Compound; Symmetry; System; Method; Remark; Total spin moment m_s of the cell [μB]; Largest single-site spin moment (m_max) [μB]
InGa5As6; P3m1; Ge_Ga (site 2 of 5), 1 of 20 replaced; revPBE+D3(BJ); doubtful; 0.314; 0.062
rhombohedral CrCl3; R-3; neutral Cl vacancy, 32-atom cell; rVV10; doubtful; 0.042; 2.877
GaAl2N3; Cmc21; Mg_Ga, 1 of 4 replaced; PBE; doubtful; 0.382; 0.039
MgCdZnO3; P3m1; neutral Mg vacancy, 24-atom cell; PBE; -; 2; 0.393
ZnF2; Pbcn; Cu_Zn, 12.5% Cu doping; PBEsol; -; 1; 0.719
GeSiN2O; Cm; V_Ge⁰, supercell size: 30 atoms; revPBE+D3(BJ); -; 4; 1.062
layered alpha-LiAlO2; -; Cd_Al, 14.3% Cd doping, in-plane biaxial strain of +1%, (0001) orientation (pseudocubic {111}); PBEsol; -; 1; 0.130
K2PdC2; P-3m1; neutral C vacancy, 30-atom cell; LDA; -; 2; 0.441
Hf2Zr3S10; -; Cl_S (site 2 of 5) in a sheet, 1 of 20 replaced; r2SCAN; doubtful; 0.333; 0.037
theta-Al2O3; C2/m; N substituting for O (site 2 of 3), 16.7% N; TASK; -; 1; 0.322
szomolnokite (H2FeSO5); -; H_i⁰, supercell size: 36 atoms; AM05; not the ground state; 15; 3.425
SrMg2N2; P-3m1; neutral Sr interstitial, 30-atom cell; PBE; doubtful: the moment doesn't fit the electron count, so bands are partly filled on this k-mesh; 0.939; 0.037
ScInN2; C2/m; V_Sc⁰, supercell size: 32 atoms; r2SCAN+rVV10; doubtful; 2.958; 0.316
KAlSiO4; P31c; Ga_Si, 1 of 6 replaced; r2SCAN; -; 1.002; 0.183
Al4P3As; Amm2; Al_As⁰, supercell size: 32 atoms; HSE06; doubtful: the moment doesn't fit the electron count, so bands are partly filled on this k-mesh; 1; 0.088
MgPbSn2O6; R3; N_O (3-fold site), 1 of 18 replaced; PBE; -; 1; 0.253